{"formula": "splitting of chemisorbed WOI4 into adsorbed WI4 and an oxygen adatom on Si-terminated WSi2(112) with the tetragonal structure", "xc": "RPBE//rev-vdW-DF2", "remark": "this method puts whole depositions too far uphill; the surface itself rearranges", "ΔE_r (each adsorbed species calculated separately) [eV]": 0.11}
{"formula": "non-crystalline HfO2 with 6.7 surface OH groups per square nanometer", "case": "reaction OH* + MeSO3H → O3SMe* + H2O (MeSO3H = methanesulfonic acid), supercell area of 1.19 nm²", "xc": "ωB97M-V//r²SCAN+rVV10", "remark": "not checked against measurements; one patch of a glass that a learned potential made", "ΔE_r for forming the adsorbed products from the non-interacting reactants [eV]": -2.16, "energy of the separated products relative to the separated reactants, with surface annealing [eV]": -0.95}
{"formula": "the reaction cyclo[C(CHCH2)CHCHCHCH]* → cyclo[C(CHCH)CHCHCHCH]* + H* on Rh(111)", "xc": "r²SCAN+rVV10//rev-vdW-DF2", "remark": "not checked against measurements; the slab's lower magnetic state isn't used", "ΔE_r (each adsorbed species calculated separately) [eV]": -0.07}
{"formula": "Si(110), with one H on each top Si atom", "case": "reaction Si-H* + SiH4 → Si-SiH3* + H2, 1.25 nm² cell", "xc": "ωB97M-V//r²SCAN+rVV10", "remark": "not checked against measurements", "ΔE_r for forming the adsorbed products from the non-interacting reactants [eV]": -0.06, "ΔE, separated reactants → separated products [eV]": -0.01, "gaseous product desorption energy [eV]": 0.06}